{"compound": "amorphous oxide with a metal composition of In:Ga:Zn = 2:2:1", "system": "O atom (bonded to 1 In, 2 Ga and 1 Zn; to 1 In and 2 Ga without the defect; 3.71 Å from the defect) at interstitial H (charge -1; as a hydroxyl; nearest metals In at 2.5 Å, In at 2.7 Å, Ga at 2.8 Å, In at 2.8 Å and In at 2.9 Å)", "method": "LAK on r2SCAN geometries", "remark": "such values missed their lab check; a learned potential made the glass; metals trap two of the electrons, and in HSE06 such forms are almost never as stable as charge +1", "¹⁷O C_Q [MHz]": -2.42}
{"compound": "gaseous BCl2(OSiH3)", "method": "PBE0-D3(BJ)", "molecular dipole moment [D]": 1.76, "ε_HOMO [eV]": -9.01, "calculated ΔE_HOMO-LUMO [eV]": 8.33, "E_ZPE [kJ/mol]": 96.7, "S⦵(298 K) [J/(mol K)]": 351, "harmonic IR peak position of the most intense band [cm⁻¹]": 1401}
{"compound": "anatase TiO2 (101) (bulk I41/amd, free-standing slab, 4 cation layers)", "system": "2×1 lateral supercell (A = 39 Å²), top and bottom surfaces each carrying 1 NH3", "method": "r2SCAN+rVV10", "remark": "not checked against measurements; sensitive to the arrangement of H", "⟨d_bond⟩ in cation layer 1 from the higher-E_vac face [Å]": 1.933, "⟨d_bond⟩ in cation layer 2 from the higher-E_vac face [Å]": 1.943, "⟨d_bond⟩ in cation layer 3 from the higher-E_vac face [Å]": 1.943, "⟨d_bond⟩ in cation layer 4 from the higher-E_vac face [Å]": 1.934}
{"compound": "perovskite CaTiO3 with 2 substitutional N_O and 1 V_O in 8 formula units", "system": "lowest-energy configuration found, zero stress, space group P1, pseudocubic axes a ≤ b ≤ c, single-domain response at 0 K and constant strain", "method": "r2SCAN+rVV10 with PBEsol's Born charges and ε∞", "remark": "this method missed its lab check; the cell is polar, so this may be a frozen ferroelectric's response; r2SCAN+rVV10 overestimates undoped CaTiO3's permittivity", "Tr(ε_static)/3": 139, "static dielectric constant along a": 95.7, "static dielectric constant along b": 113, "static k value in the c direction": 207}
{"compound": "InMe3 adsorbed on amorphous SiO2 with 4.1 OH per nm²", "system": "intact molecule, surface coverage 0.69 nm^-2", "method": "RPBE-D3//r2SCAN+rVV10", "remark": "the same calculation in r2SCAN+rVV10 missed its lab check; one small patch, and a learned potential made the glass; the surface is metastable, as it has a lower form", "Ead (negative values indicate attraction to the surface) [eV]": -0.58}
{"compound": "the gas-phase reaction SiH3(NEtMe) → SiH3 + NEtMe", "method": "a collision-limit estimate on CCSD(T)//PBE0-D3(BJ)", "remark": "not checked against measurements", "log₁₀ of the upper-bound high-pressure-limit rate coefficient in s⁻¹ at 200 °C": -22.3, "log₁₀ of the upper-bound high-pressure-limit rate coefficient in s⁻¹ at 300 °C": -15.2, "log₁₀ of the upper-bound high-pressure-limit rate coefficient in s⁻¹ at 400 °C": -10.2}
{"compound": "beta-silicon nitride", "system": "germanium incorporated on the nitrogen sublattice (Ge(N)), charge +2, spin 1/2, on the N site with 3 Si at a mean 1.73 Å, about C1 symmetry, nucleus: Si with 3 N at 1.70 to 1.71 Å and 1 Ge at 2.23 Å, 2.23 Å from the atom with the most spin", "method": "PBEsol on HSE06 geometries", "remark": "this charge is never the stable one; the isotropic part lacks core polarization", "isotropic ²⁹Si hyperfine parameter A_iso [MHz]": -11.5, "anisotropic HF interaction constant b for ²⁹Si (defined by A∥ = a + 2b) [MHz]": -3.58}
{"compound": "amorphous indium-gallium oxide (1:1 In:Ga)", "system": "O atom (bonded to 3 Ga; 3.07 Å from the defect) at interstitial H (charge -1; as a hydroxyl; nearest metals Ga at 2.4 Å, Ga at 2.5 Å, Ga at 2.5 Å, Ga at 2.8 Å and In at 2.9 Å)", "method": "LAK on r2SCAN geometries", "remark": "such values missed their lab check; a learned potential made the glass; it may ionize in a larger cell; metals trap two of the electrons, and in HSE06 such forms are almost never as stable as charge +1; includes a lasting rearrangement of the glass", "¹⁷O C_Q [MHz]": 4.22}
{"compound": "product complex of the gas-phase reaction Al(CH3CH(CH3)O)(CH3)2 + Si(OCH3)(OSiH3)3 → Al(CH3CH(CH3)O)(CH3O)(CH3) + Si(CH3)(OSiH3)3", "system": "singlet; second reactant: a molecular model of a methoxy group; surface modeled: silica", "method": "ωB97M-V//ωB97X-D3(BJ)", "remark": "not checked against measurements", "ΔH(298 K) relative to separated reactants [kJ/mol]": -133.9}
{"compound": "LaAlO3 with an amorphous structure", "system": "reaction La-O + NH3 → La-NH2 + H-O of one molecule with one La-O bond, at one 2.59 Å bond picked as typical, with the attacked La bonded to 7 O, and the leaving O to 1 Al and 3 La at angles of 92°, 99° and 102° to the bond, before the molecule comes", "method": "r2SCAN+rVV10", "remark": "a learned potential made the glass", "q_Bader(attacked La) [e]": 2.17, "atoms-in-molecules (AIM) net charge of the leaving oxygen [e]": -1.50}
{"compound": "wurtzite ZnO with Mg on 16.7% of the cation sites", "system": "(0001) film at -1% biaxial strain, one quasi-random Zn40Mg8O48 cell", "method": "DFT (LDA)", "remark": "not checked against measurements", "static relative permittivity εr normal to c at constant strain": 8.20, "c-axis static dielectric constant, strain-clamped": 8.94}
{"compound": "amorphous oxide with a metal composition of In:Ga:Zn = 5:1:3", "system": "O atom (bonded to 1 In, 1 Ga and 1 Zn at 1.81 to 2.17 Å), sample 1, generated by quenching, no defect introduced", "method": "LAK on r2SCAN geometries", "remark": "such values missed their lab check; a learned potential made the glass", "¹⁷O C_Q [MHz]": 3.77}
{"compound": "gas-phase EI fragmentation pathway IrI(CO) + e⁻ → Ir(CO) + I⁺ + 2e⁻", "method": "r2SCAN-D4//ωB97X-D3(BJ)", "remark": "not checked against measurements; includes a large, rough spin-orbit shift; a ground state's spin is unsure", "thermochemical reaction threshold ΔE(0 K) [eV]": 12.83}
{"compound": "initially unpassivated aluminum (110) surface with oxygen adsorbed to an areal density of 4.4 atoms/nm²", "system": "reaction H2O(g) → O(surface) + H2(g), 0.90 nm² slab cell", "method": "RPBE//r2SCAN+rVV10", "remark": "r2SCAN+rVV10 missed its lab check; a rebuilt layer, which a real surface needn't reach", "mean energy of reaction for building up this coverage from zero [eV]": -1.58}
{"compound": "Al3Sc", "space_group": "Pm-3m", "system": "O trapped at a vacancy of Al", "method": "RPBE on rescaled r2SCAN geometries", "remark": "not checked against measurements", "log10 of the vacancy-to-host-atom ratio at which half of the oxygen is trapped at 100 °C": -5.1, "log10 of the vacancy-to-host-atom ratio at which half of the oxygen is trapped at 400 °C": -3.1, "log10 of the vacancy-to-host-atom ratio at which half of the oxygen is trapped at 800 °C": -2.2}
{"compound": "A-type lanthanum(III) oxide", "system": "hydrogen interstitial defect complexed with a hydrogen interstitial defect (H(i)–H(i)), ground-state configuration in each charge state", "method": "DD-r2SCAN", "remark": "not checked against measurements", "(2+/0) transition level above the valence band [eV]": 3.49, "pressure coefficient of ε(+2/0) − EV [meV/GPa]": -46, "∂(E_CBM − ε(+2/0))/∂P [meV/GPa]": 49}
{"compound": "bond scission of adsorbed MoO(C2H5)Cl3 that gives MoO(C2H4)Cl3* and H* on molybdenum (110)", "method": "harmonic transition-state theory on rev-vdW-DF2", "remark": "this method missed its lab check on barriers; only an estimate, as no saddle converged", "log10(k1/s⁻¹), forward step, T = 200 °C": 13.0, "log10(k1/s⁻¹), forward step, T = 300 °C": 13.1, "log10(k1/s⁻¹), forward step, T = 400 °C": 13.1, "log10 of the backward rate constant in site⁻¹ s⁻¹ at 300 °C and unit coverages": 4.8}
{"compound": "Al7BN8", "space_group": "Cm", "system": "hafnium incorporated on the aluminum sublattice (Hf(Al)), ordered-alloy cell, site 4b, N coordination number 4, mean interatomic distance to these N atoms 1.90 Å", "method": "hybrid DFT (HSE06)", "remark": "a lower state may be missing; this method missed its lab check on levels", "emission linewidth at 300 K for hole capture by the 0 charge state [eV]": 0.72}
{"compound": "cobalt aluminide", "space_group": "Pm-3m", "system": "random vacancies on the Co sublattice, 2.8 defects per 100 lattice sites, i.e. 6% of the Co sublattice", "method": "DFT-PBEsol", "minimum Co–Co nearest-neighbor distance [Å]": 2.72, "smallest separation between any cobalt atom and its nearest aluminum neighbour [Å]": 2.38, "minimum Al–Al nearest-neighbor distance [Å]": 2.65}
{"compound": "gas-phase dissociative ionization e⁻ + Nb(NtBu)F2 → NbF2⁺ + NtBu + 2 e⁻", "method": "PBE0-D3(BJ)//ωB97X-D3(BJ)", "remark": "not checked against measurements", "thermochemical reaction threshold ΔE(0 K) [eV]": 13.15}
{"compound": "Rh(C2H4)(CO)2 adsorbed on the Al/Rh-terminated RhAl(110) surface", "method": "rev-vdW-DF2", "remark": "this method missed its lab check", "formation energy referenced to solid Rh and gas-phase CH4, H2O and H2 [eV]": 3.63}
{"compound": "individual cobalt atom on otherwise adsorbate-free NiSi(010) (Pnma indexing, smallest lattice constant b)", "method": "transition-state theory on rev-vdW-DF2 with r2SCAN+rVV10's prefactor", "remark": "the same calculation in r2SCAN+rVV10 missed its lab check on barriers; functionals disagree on its spin; the thin slab distorts; the surface is metastable, as it has a lower form; the prefactor is assumed, and may be tenfold off", "per-path rate constant for hopping in the direction with the second-lowest barrier at 25 °C [s⁻¹]": 1.4e-28, "per-path rate constant for hopping in the direction with the second-lowest barrier at 100 °C [s⁻¹]": 2.2e-20, "per-path rate constant for hopping in the direction with the second-lowest barrier at 250 °C [s⁻¹]": 4.8e-11, "per-path rate constant for hopping in the direction with the second-lowest barrier at 400 °C [s⁻¹]": 7.2e-06}
{"compound": "the aqueous oxidation of the In-Sb bond of In(OH)2(H2O)-SbH2 (a cluster model of InSb) by H2O2", "system": "3 further explicit waters, etchant at 1 mol/L, multistep oxidation", "method": "r2SCAN-D4/SMD//B3LYP-D4", "remark": "this method missed its lab check; the change with temperature is unreliable; the metal has fewer neighbors than in many solids, so may react far more easily than its film; the metal may hold too few waters; ωB97M-V's barriers on metals are below measured ones", "log10(k_Eyring/s⁻¹) per bond at 80 °C with 1 mol/L etchant": 3.4}
{"compound": "A15 trimolybdenum silicide", "space_group": "Pm-3n", "system": "crystal structure from r2SCAN", "method": "r2SCAN + spin-orbit coupling", "average carrier speed at the Fermi level [×10⁵ m/s]": 6.62}